Calculated properties

| Compound | Space group | Case | Method | Average volume per atom [Å^3/atom] |
|---|---|---|---|---|
| trigonal Be3Zn3Se5Te | P3m1 | - | SevenNet-0 (machine-learned potential) | 21.4 |
| monoclinic Ga4Al2N5P | Cm | - | GGA-PBEsol | 12.4 |
| tetragonal Rb2GeBr2I2 | I4/mmm | ε_biax = -2% in the (001) plane | r²SCAN | 38.3 |
| tetragonal Ba2Au3Sn4As | P-4m2 | - | r²SCAN+SOC | 26.5 |
| tetragonal Al2CS | P-4m2 | - | PET-OMat-S (machine-learned potential) | 15.5 |
| tetragonal InAl4AsSb4 | I-4 | 1 GPa | r²SCAN | 28.5 |
| Zr2Co2Ni | Immm | +0.8% biaxial strain in the (001) plane | EAM (force field) | 15.2 |
| tetragonal Hf2CoPd9 | P4/mmm | - | PET-OMat-S (machine-learned potential) | 15.6 |